Simulation summary

one Re atom on free-standing monolayer 1H-MoSe2 with two Se vacancies, one in each face and as close as they can be by RPBE on r²SCAN+rVV10 geometries (remark: not checked against measurements; leaving the opening costs more) => penetration barrier through the sheet from the landing site 1.34 eV, penetration barrier through the sheet from the most stable site 1.39 eV
gas-phase reaction ScBr3 + CH3CH2OH → Sc(CH3CH2O)Br2 + HBr by ωB97X-D3(BJ) => ΔS_rxn at 298 K and 1 bar -5.9 J/(mol K), ΔZPVE from reactants to products -11.8 kJ mol⁻¹
Zn_i near the amorphous SiO2/amorphous InGaZnO4 interface, model 2, on the a-SiO2 side, 0.7 Å from interface 1, bonds to O: 4 at charge +2, 4 at charge 0 by TASK (remark: one site in one model; one charge is only metastable; includes a wider rearrangement of the stack; the same calculation in HSE06 missed its lab check) => thermodynamic transition level ε(+2/+1) relative to the valence band maximum of amorphous InGaZnO4 2.49 eV
α-cristobalite SiO2(101) surface with 4.9 single silanol groups per nm², band of the O-H stretch of hydrogen-bonded OH bonded to Si (one mode per cell) at the reacting site after the step O-H* + Hf(OEt)4 → O-Hf(OEt)3* + EtOH, cell area 1.6 nm² by r²SCAN+rVV10 (remark: the product may have lower forms) => avg. bond length (stretching bonds) 0.997 Å, longitudinal Cartesian force constant between the bonded atoms 33.8 eV/Å², H···O hydrogen-bond length 1.66 Å
amorphous In2O3, In atom (neighbours O at 2.06, 2.14, 2.16 and 2.18 Å; H at 1.88 Å; nearest metal In at 3.21 Å; 1.88 Å from the defect) at an O vacancy holding one H (charge +1; as H on metal; the missing O was bonded to 4 In; nearest metals In at 1.9 Å, In at 2.2 Å, In at 2.2 Å, In at 2.7 Å and In at 3.4 Å) by r²SCAN ΔSCF (remark: not checked against measurements; a learned potential made the glass; without the cell's charged background, about 0.2 eV higher per unit of positive charge) => In 3d XPS binding energy shift vs. the mean over In atoms in the defect-free film 0.29 eV
vacancy-compensated La-doped Pca2₁ HfO2, La on 6.25% of cation sites and vacancies on 1.56% of O sites, uniform switching through the tetragonal structure, (001) film, ε_biax = -2%, one quasirandom Hf30La2O63 cell by HSE06 on r²SCAN+rVV10 geometries (remark: the tetragonal structure is distorted) => theoretical Eg (at the transition state) 5.76 eV
w-aluminium nitride, N–Y complex (N_i–Y_Al), lowest-energy configuration for each charge state by DFT-HSE06 (remark: not checked against measurements) => relaxation volume of the defect with charge +1, electron chemical potential at the VBM 22.6 Å³, relaxation volume of the defect with charge +1, electron chemical potential at the CBM 29.6 Å³, dE_f/dε_∥ ((001) biaxial strain, tension positive, charge state +1, EF = E_VBM) -509 meV/%, minimum ∂E_form/∂ε over orientations, uniaxial tension along [100] with lateral relaxation, charge state +1, Fermi level at Ev -223 meV/%, strain coefficient of the formation energy (tension positive) for uniaxial loading along [100] with free lateral relaxation, most positive over orientations, charge +1, Fermi level at EV -127 meV/%
orthorhombic TiSi2 (titanium disilicide) (space group Cmcm, No. 63), P bound to the Si vacancy, lowest in energy of the symmetry-distinct Si sites, P coordination: 2 Si + 6 Ti by DFT-r2SCAN (remark: not checked against measurements; the lowest interstitial has a host atom off its site, which may take a high barrier to reach; in the undisturbed crystal it would dissolve less, bind to vacancies more strongly and perhaps move faster) => Eb of interstitial P to the vacancy (no ZPE, Eb > 0 for attraction) 5.22 eV, binding energy Eb between the vacancy and the P interstitial (zero-point vibrations included, positive if binding is favourable) 5.21 eV
amorphous HfO2 with 6.7 OH per nm², then with OH replaced by Cl at 1.7 per nm², recoil ejection of Cl from the surface, T = 0 K, cell area A = 1.19 nm², outward recoil ⊥ surface, Cl bound to 2 substrate Hf atoms, height −2.32 Å relative to the topmost atom by RPBE on r²SCAN geometries (remark: not checked against measurements; a learned potential made the glass) => neutral Cl removal energy at frozen geometry 5.22 eV
bimolecular gas-phase abstraction step NH2 + Al(C2H5)3 → NH3 + Al(CH3CH)(C2H5)2 by PW6B95-D3(BJ)//ωB97X-D3(BJ) (remark: the same calculation in ωB97M-V missed its lab check on activation energies; the saddle lies below the separated products) => enthalpy of the doublet transition state relative to the separated reactants at 298 K -69.5 kJ mol⁻¹
In-Ga-Zn oxide (amorphous, 4:2:3 metal atomic ratio), In atom (neighbours O at 2.09, 2.10 and 2.13 Å; nearest metal Ga at 3.29 Å; 1.86 Å from the defect) with the most spin in its sphere at an O vacancy holding one H (charge 0; as H on metal; the missing O was bonded to 3 In and 1 Zn; nearest metals In at 1.9 Å, In at 2.4 Å, Zn at 2.5 Å, In at 2.6 Å and Zn at 3.6 Å) by DFT-r2SCAN (remark: not checked against measurements; a learned potential made the glass; it may ionize in a larger cell; this method's Ga and In couplings were 30 to 70% too small in two measured radicals; the isotropic part lacks core polarization; this form is never the stable one in HSE06) => ¹¹⁵In isotropic hyperfine coupling constant 6630 MHz, smallest-magnitude principal value of the ¹¹⁵In hyperfine tensor 6538 MHz, ¹¹⁵In hyperfine coupling tensor principal component (intermediate in magnitude) 6539 MHz, ¹¹⁵In HFCC (largest-magnitude principal component) 6812 MHz
(10-10) surface of GaN with one NH2 group bound to each outermost gallium atom and one hydrogen atom to each outermost nitrogen atom, O atom (in C5H7O2, which has no bond to the surface; bonded to C; accepting 3 H bonds from N; one of 2 alike) of reacted acetylacetone (enol) (split into C5H7O2 (with no bond to the surface) and H (on N)), areal coverage of 1.01 per square nanometer by r²SCAN ΔSCF on r²SCAN+rVV10 geometries (remark: not checked against measurements; other products may be lower) => ΔBE(O 1s) relative to gas-phase acacH (O bonded to C) -2.29 eV, initial-state part of the O 1s shift (relative to O bonded to C in gaseous Hacac) -0.81 eV, O 1s CLS, final-state (screening) term, relative to O bonded to C in gaseous Hacac -1.48 eV